Simulation summary

- O interstitial near the SiO2/Si3N4 interface, depth of 3.2 Å in amorphous Si3N4 from interface 1, 2 Si neighbor(s) in charge state 0, 2 Si neighbor(s) in charge state -2: HISS (remark: one site in one model; shallow levels aren't counted; probably a metastable form) thermodynamically stable charge state for EF at the a-Si3N4 CBM -2 e